Computed values

WC gives the point defect V_Bi (q = 0) in Ti6Bi2As (space group P31m) (27-atom supercell, elemental reference states) (remark: doubtful: it includes the strain energy of another functional's geometry) a defect formation energy of 3.10 eV.
DFT-PBEsol predicts that SrCaGe (space group P-62m) has a softest optical mode frequency at q = 0 (negative if unstable) of 74.28 1/cm.
DFT (r2SCAN) predicts that the (1 0 0) facet of Ag7Cu2 (space group C2/m) (8.6 Å thin film) has a mean nearest-neighbour distance of 2.698 angstrom, an extent of the slab's atomic coordinates along the surface normal of 7.278 angstrom and a shortest nearest-neighbor distance of 2.472 angstrom.
hybrid DFT (HSE06) predicts that the (1 0 0) facet of Y4AsTe3 (space group I4/mmm) (9.0 Å thin film) (remark: doubtful) has a D(E) averaged from about 0.2 eV below to about 0.2 eV above EF of 0.393 states/eV per atom.